* Al₆BAs₇ (space group R3m, rhombohedral), Pb atom occupying an Al lattice site (site 2 of 6), site fraction 1/24: r²SCAN+rVV10 (remark: doubtful: the moment doesn't fit the electron count, so bands are partly filled on this k-mesh) calculated maximum gap around the Fermi energy 0.382 eV, calculated E_gap (HOMO-LUMO) 0.000 eV
* BaFe₂P₂O₈ (space group R-3, rhombohedral): r2SCAN E_f -2.45 eV/atom